DFT results

| crystal | space group | system | method | theoretical absorber energy bandgap (E<sub>g</sub>) in the photodiode [eV] |
|---|---|---|---|---|
| Mg<sub>2</sub>CdTe<sub>3</sub> | P3m1 | wavelength: 355, thickness: 2000, diameter: 80, bias: 5, gap: HSE06, bands: semilocal | HSE06, with r2SCAN's spin-orbit correction | 2.19 |